| Crystal | Space group | Theory | Average distance from Te to its 4 nearest neighbors [Å] | Average distance from Se to its 4 nearest neighbors [Å] |
|---|---|---|---|---|
| MgCdZn2Te2Se2 | C2 | r2SCAN | 2.722 | 2.552 |
| Ag2Al2TeSe3 | C2 | r2SCAN | 2.691 | 2.543 |
| BeZnTeSe | Cc | HSE06 | 2.537 | 2.369 |